Calculated properties

At the DFT-r2SCAN level, tetragonal NbTiPb₂O₆ (No. 123) (ε_biax = -1% in the (001) plane) shows a lowest optical phonon at the zone centre (negative if imaginary) of -36.35 cm⁻¹. According to DFT-HSE06, MgLu3O (Pm-3m) (+2% biaxial strain in the (111) plane) has a lowest optical phonon at the zone centre (negative if imaginary) of 97.77 cm⁻¹. According to DFT-HSE06, tetragonal GaNi₂Co (No. 123) (uniaxial [001] strain of -3%) (remark: doubtful) has a lowest optical phonon at the zone centre (negative if imaginary) of 130.1 cm⁻¹. At the DFT (LDA) level, rhombohedral ScI₃ (No. 148) (ε_biax = +1.5% in the (0001) plane) shows a lowest optical phonon at the zone centre (negative if imaginary) of 44.16 cm⁻¹. According to GFN1-xTB (tight binding), trigonal Mo₃S₃Se₂Te (No. 156) (ε = +1.6% along [11̄00], all other strain components zero) (remark: doubtful: it relaxed to a cell whose proportions differ from the given one's by over 8%) has a lowest optical phonon at the zone centre (negative if imaginary) of 17.72 cm⁻¹. At the rVV10 level, rhombohedral PbLu₂Cl₂ (No. 166) shows a lowest optical phonon at the zone centre (negative if imaginary) of 65.22 cm⁻¹. According to GFN1-xTB (tight binding), Ga4AlAs5 (I-4m2) has a lowest optical phonon at the zone centre (negative if imaginary) of 49.09 cm⁻¹. According to DFT-PBEsol, triclinic PbMgSeS (No. 1) (remark: doubtful: it relaxed to a cell whose proportions differ from the given one's by over 8%) has a lowest optical phonon at the zone centre (negative if imaginary) of 31.61 cm⁻¹, a mean electronic relative permittivity of 9.319 and a long-wavelength refractive index (mean over directions) of 3.053. At the DFT-PBEsol level, hexagonal Ti₄C₂GeAl (No. 187) shows a lowest optical phonon at the zone centre (negative if imaginary) of 104.1 cm⁻¹, a resistivity from phonons at 300 K (in the basal plane) of 14.33 μΩ cm, a resistivity from phonons at 300 K (along c) of 27.13 μΩ cm, an electron-phonon coupling constant λ of 0.214 and an electrons' mean free path at 300 K of 10.92 nm. According to DFT-PBEsol, triclinic CdZn₃SSe₂Te (No. 1) (uniaxial [001] strain of -0.8%) has a lowest optical phonon at the zone centre (negative if imaginary) of 56.19 cm⁻¹. According to DFT-r2SCAN, rhombohedral SrBaICl₃ (No. 160) has a lowest optical phonon at the zone centre (negative if imaginary) of 44.05 cm⁻¹, a mean electronic relative permittivity of 2.911, a long-wavelength refractive index (mean over directions) of 1.706 and a birefringence (extraordinary less ordinary index) of -0.010. At the MACE-MPA-0 (machine-learned potential) level, rhombohedral Ce₂TeH₄ (No. 166) shows a lowest optical phonon at the zone centre (negative if imaginary) of 76.68 cm⁻¹.